Simulation summary

monoclinic Li2Zr5Se8 (space group No. 12) by r2SCAN -> net magnetization 0.00 Bohr magnetons per atom
WI4Cl2 (space group P-1) by r²SCAN+rVV10 -> net magnetization 0.00 Bohr magnetons per atom
cubic La3PSe3 (space group No. 221) by r²SCAN+rVV10 -> net magnetization 0.00 Bohr magnetons per atom
chalcopyrite silver aluminum telluride by r2SCAN -> net magnetization 0.00 Bohr magnetons per atom
InSe (space group I4/mcm) by r2SCAN -> net magnetization 0.00 Bohr magnetons per atom
trigonal TiSeS (space group No. 164) by r²SCAN+rVV10 -> net magnetization 0.00 Bohr magnetons per atom
rhombohedral Th3Pd3Hg (space group No. 148) by PBE -> net magnetization 0.00 Bohr magnetons per atom
cubic Na2CoInH6 (space group No. 225) by r2SCAN -> net magnetization 0.00 Bohr magnetons per atom